First-principles data

[GGA-PBE] ordered Sn₀.₃₇₅Si₀.₁₂₅Ge₀.₅ (Amm2), uniaxially strained by +1.6% along [001]: lattice constant a = 4.267 angstrom, cell length b = 8.545 angstrom, c lattice constant = 12.39 angstrom, crystallographic density Dx = 4.962 g/cc, average nearest-neighbor distance = 2.572 angstrom, shortest Sn–neighbor distance in the first coordination shell = 2.639 angstrom
[r²SCAN] Lu2CoSi4O12 (C2/m): largest local magnetic moment (spin contribution) = 2.730 μ_B
[HSE06@PBE] SnGe3Se3Te (Pm), -0.75% uniaxial strain along [010]: calculated minimum direct band gap = 1.111 eV
[PET-OMAD-S (machine-learned potential)] Ge2SSe (R-3m), at 6 GPa (remark: without LO-TO splitting): highest Γ-point phonon frequency = 207 cm⁻¹
[PBE+U] NaO₈Se₂V (C2/m): formation energy per atom = -1.62 eV per atom
[GGA-PBE] Rb2Sn2O5 (P4/mmm): cell volume per atom = 17.5 Å3/atom
[PET-OMAD-S (machine-learned potential)] AsGa₃Sb₂ (Imm2): lowest zone-center optical phonon frequency (negative if imaginary) = 56.18 cm⁻¹
[PET-OMat-S (machine-learned potential)] Ag₂Cu₃NiSn₂ (Pm), (100)-plane biaxial strain: -3%: energy relative to the unstrained structure = 8.373 meV per atom, mean in-plane stress (negative in compression) = -2.836 GPa